DFT results

PdCuAuZn in P4/nmm, no. 129 by DFT-r2SCAN => theoretical density 12.60 g/cc, cohesive energy 3.49 eV/atom, Fermi-level density of states 0.265 per eV per atom
BaCa2Sb2 in P-3m1, no. 164 by r2SCAN+rVV10 => heat of formation -1.3 eV/atom